DFT results

Q: What does r2SCAN on r2SCAN+rVV10 geometries give for a Zn atom (bonded to 2 C, and to Ru of the surface) of intact adsorbed ZnEt2 on Ru(0001)-p(2×2)-O (θ = 1/4, hcp sites) (coverage 0.57 per nm²) (remark: at best metastable, as a reacted form is lower)?
A: The Q_Bader of Zn (ground state) is 0.80 e, the atoms-in-molecules (AIM) charge on Zn with the core vacancy present and its charge counted is 1.24 e and the screening electrons gained by the adsorbate with the core hole (Bader count, which overstates charge transfer) is 0.48.

Task: estimate the r2SCAN result for vacancy-assisted Zn migration in niobium mononitride (NbN) (P-6m2) (on N's site, paired with a vacancy of N).
Answer: net atomic charge of Zn from Bader analysis, lowest-energy state -0.77 e, local magnetic moment on Zn in the most stable configuration 0 μ_B, defect-induced volume change upon relaxation, lowest-energy state 11.1 Å³, shortest Zn–Nb interatomic distance in the most stable configuration 2.33 Å and shortest Zn–N interatomic distance in the most stable configuration 2.92 Å

Task: estimate the r2SCAN result for a vacancy of S in zinc-blende ZnS (F-43m) (charge 0) (remark: the vacancy's electrons may be shared out unevenly).
Answer: q_Bader(Zn) averaged over 3 atoms 1.8 Å from the defect center 0.64 e, Zn Bader charge (one atom, 2.7 Å from the defect center) 0.89 e, q_Bader(S) averaged over 6 atoms 3.6 Å from the defect center -0.94 e and q_Bader(S) averaged over 6 atoms 3.8 Å from the defect center -0.94 e

Task: estimate the r2SCAN result for Zn diffusing interstitially in tungsten semicarbide (W2C) (P-31m).
Answer: net atomic charge of Zn from Bader analysis, lowest-energy state -0.09 e, local magnetic moment on Zn in the most stable configuration 0 μ_B, defect-induced volume change upon relaxation, lowest-energy state 11.6 Å³, shortest Zn–C interatomic distance in the most stable configuration 2.27 Å and shortest Zn–W interatomic distance in the most stable configuration 2.44 Å